Calculated properties

With r2SCAN meta-GGA, we obtain for HfTiIr2Si4 (space group Pm) a formation enthalpy of -0.51 eV/atom.
Calculations on W3ReO12 (space group Pmm2) with r2SCAN meta-GGA yield an electronic density of states near the Fermi level (within about 0.4 eV) of 0.138 states/eV per atom.
Calculations on ordered Sc0.8In0.2N (space group R-3m) (-2% equibiaxial strain in (0001)) with DFT (PBE) yield a strain perpendicular to the (0001) plane of 0.936 %.
Calculations on Sn2GeSi (space group Cm) (+0.8% uniaxial strain along [100]) with GFN1-xTB (tight binding) yield a strain-induced change in total energy of 0.385 meV per atom and an axial stress under uniaxial loading (tensile positive) of 0.553 GPa.
With GFN1-xTB (tight binding), we obtain for γ-Si3N4 (-1.6% equibiaxial strain in (001)) a strain-induced change in total energy of 7.745 meV per atom and a direction-averaged in-plane stress σip (positive for tension) of -8.839 GPa.
With DFT (PBEsol), we obtain for MgCd2ZnTe4 (space group Cm) (+3% shear strain between [100] and [010]) a CBM effective mass of 0.09 mₑ.
With DFT-LDA, we obtain for LiGa3 (space group Pm-3m) a volume per atom of 15.5 Å^3/atom.
Calculations on Ti3TaSi4 (space group Pmmm) (uniaxial [001] strain of -2.4%) with DFT (PBEsol) yield a first-shell Ta bond distance (max.) of 2.858 Å and a mean ε_trans of 1.100 %.
Calculations on Pb4S2SeTe (space group Cmmm) (uniaxial [010] strain of +1%) with DFT (PBEsol) yield a strain-induced change in total energy of 1.108 meV per atom and an axial stress under uniaxial loading (tensile positive) of 1.268 GPa.
With DFT (PBE), we obtain for In2NAs (space group Pmn21) a volume per atom of 21.7 Å^3/atom.
Calculations on t-Se with PBE+SOC yield a frequency of the lowest Γ-point optical mode (negative values denote imaginary frequencies) of 85.51 cm-1.
Calculations on TiMo3N4 (space group P-6m2) with DFT (PBEsol) yield a D(EF) of 0.459 states/eV per atom, a G_Hill of 229.0 GPa, a VRH Young's modulus of 565.1 GPa, a C11 of 612.4 GPa, a C12 of 197.8 GPa and a C13 of 206.3 GPa.
With rev-vdW-DF2, we obtain for ordered Sn0.5Ge0.5O (space group Pmc21) a calculated lowest direct bandgap of 1.681 eV.
With rigid-ion Morse (force field), we obtain for CaSrZr2O6 (space group P4/mmm) a G_Hill of 98.65 GPa, a VRH Young's modulus of 251.0 GPa, a C11 of 414.9 GPa, a C12 of 68.58 GPa, a C13 of 67.54 GPa and a C33 of 415.5 GPa.
With DFT (PBEsol), we obtain for Mn3Zn2Tl (space group P4/mmm) an electronic density of states near the Fermi level (within about 0.2 eV) of 0.685 states/eV per atom, a spin polarization P close to the Fermi level of -43.28 % and a largest single-site spin moment (m_max) of 3.490 μ_B.
With SevenNet-l3i5 (machine-learned potential), we obtain for MnSb2FeO6 (space group R3) (remark: without LO-TO splitting) a highest optical phonon frequency at Γ of 586 cm-1.